{"formula": "K₄ZnAsP", "sg": "R3m, no. 160", "xc": "DFT-PBEsol", "formation energy per atom [eV atom⁻¹]": -0.40}
{"formula": "SrAu2ZnSn", "sg": "F222", "case": "F222 order", "xc": "DFT-PBEsol", "formation energy per atom [eV atom⁻¹]": -0.52}
{"formula": "La₂MnFeO₆", "sg": "R-3, no. 148", "xc": "SCAN", "remark": "doubtful: it includes the strain energy of another functional's geometry", "formation energy per atom [eV atom⁻¹]": -2.98}
{"formula": "HfZr2VSe8", "sg": "P2/m", "xc": "PET-OMat-S (machine-learned potential)", "remark": "doubtful: it includes the strain energy of another functional's geometry", "formation energy per atom [eV atom⁻¹]": -1.13}
{"formula": "Pb2Hg2STe3", "sg": "C2/m", "xc": "DFT (LDA)", "remark": "doubtful: it includes the strain energy of another functional's geometry", "formation energy per atom [eV atom⁻¹]": -0.24}
{"formula": "TaB₁₂", "sg": "Fm-3m, no. 225", "xc": "DFT (LDA)", "formation energy per atom [eV atom⁻¹]": -0.01}
{"formula": "RhNi₇", "sg": "Fm-3m, no. 225", "xc": "MACE-MPA-0 (machine-learned potential)", "formation energy per atom [eV atom⁻¹]": 0.03}
{"formula": "CrFe₂Ni₉", "sg": "P4/mmm, no. 123", "xc": "DFT (r2SCAN)", "remark": "doubtful", "formation energy per atom [eV atom⁻¹]": -0.08}
{"formula": "Zr₄MoN₅", "sg": "R-3m, no. 166", "xc": "DFT-PBEsol", "formation energy per atom [eV atom⁻¹]": -1.63}
{"formula": "ZrW2VC4", "sg": "C2/m", "xc": "DFT-PBEsol", "remark": "doubtful: the cells may differ in a second way, such as a distortion that only some of them made, so their differences needn't come from the stated change", "formation energy per atom [eV atom⁻¹]": -0.31}
{"formula": "ordered Ba₀.₅Ca₀.₅Mg₂Sb₂", "sg": "Cmme, no. 67", "xc": "PET-MAD-S 1.6 (machine-learned potential)", "formation energy per atom [eV atom⁻¹]": -0.83}
{"formula": "FeSnNi₆", "sg": "P4/mmm, no. 123", "xc": "MACE-MPA-0 (machine-learned potential)", "formation energy per atom [eV atom⁻¹]": -0.13}